First-principles data

crystal & case & method & remark & result \\
\hline
one H atom captured in an O vacancy in a-InGaZnO_x (In:Ga:Zn = 1:3:2) & site-averaged, EF at the CBM, relative to ½O2 and ½H2 & DD-PBE0 & a learned potential made the glass; not checked against measurements & formation energy in charge state +1 4.31 eV \\
OH-terminated amorphous Ta2O5 (4.7 OH nm⁻²) & reaction O-H* + Ru(tmm)(CO)3 → O-Ru(CO)3(tmm·H)* (Ru(tmm)(CO)3 = tricarbonyl(trimethylenemethane)ruthenium) at a full inhibitor layer of acetylacetone (enol) (bound by Hacac + OH* → C5H7O2* + H2O; 3.1 per nm²), less one molecule per cell,, cell footprint 1.27 nm², gas pressure set to 10 Pa & transition-state theory on rev-vdW-DF2//r2SCAN+rVV10 & not checked against measurements; one patch of a glass that a learned potential made; the slab has a lower form; with estimated vibrations & Arrhenius activation energy of the reaction from the adsorbed state at 250 °C 1.18 eV; lg(k/s⁻¹) for the reaction starting from the adsorbed state, 250 °C 0.7; base-10 logarithm of the reverse rate coefficient in s⁻¹ at 250 °C 6.1; log10 of forward reaction events per site per second at 250 °C, disregarding the reverse reaction -6.3 \\
amorphous Si36N22C28H54 (SiCN:H, [H] = 39 at.%) & reaction Si-C + HCl → Si-Cl + H-C of one molecule with one Si-C bond, for one representative 1.87 Å Si–C bond, attacked Si coordinated by 1 N and 3 C, leaving C by 2 H and 2 Si, at 105°, 113° and 117° to the breaking bond & PBE0-D3(BJ) on r2SCAN+rVV10 geometries & not checked against measurements; the glass is a bond-switching model & reactant complex energy with respect to the isolated molecule and the empty glass -0.37 eV \\
Si(111) with one H on each top Si atom & etch step (*Si)GeH(OH)2 + H2O(g) → *SiH + GeH(OH)3(g) (H2O breaking the last Ge-Si back bond), surface unit cell of 1.15 nm² & ωB97M-V//r2SCAN+rVV10 with a CCSD(T) cluster correction & not checked against measurements & ΔE_ads before reaction (negative if bound) -0.37 eV; energy change of reaction, separated reactants to products after desorption 0.12 eV; reaction energy to the adsorbed products, referenced to the separated reactants, excluding desorption -0.13 eV; product desorption energy 0.25 eV \\